tetragonal Li10BaLa4Al4SiO20 (I-42m, tetragonal)
functional: PBEsol, at the ground state's structure
estimated depth of Ce³⁺'s 5d level below the conduction band: 0.78 eV

monoclinic YAl2BO6 (P21/c, monoclinic)
functional: PBEsol, at the ground state's structure
estimated depth of Ce³⁺'s 5d level below the conduction band: 0.64 eV

LaLu(CN2)3 (R3c)
functional: r2SCAN+U, at the ground state's structure
estimated depth of Ce³⁺'s 5d level below the conduction band: 0.60 eV

monoclinic CASN (CaAlSiN3) (Cc, monoclinic)
functional: r2SCAN+U, at the ground state's structure
estimated depth of Ce³⁺'s 5d level below the conduction band: 1.00 eV